An O atom (bonded to 2 In and 1 Zn; 3.61 Å from the defect) at an O vacancy (charge +2; the missing O was bonded to 1 In, 2 Ga and 1 Zn; nearest metals Ga at 2.1 Å, Ga at 2.2 Å, In at 2.5 Å, Zn at 2.8 Å and Ga at 3.7 Å) in amorphous InGaZnO4 of low density (5.53 g/cm³) was studied in DFT (r2SCAN) (remark: such values missed their lab check; a learned potential made the glass), where its oxygen-17 quadrupolar coupling C_Q equals 4.67 MHz and its EFG asymmetry parameter η equals 0.66.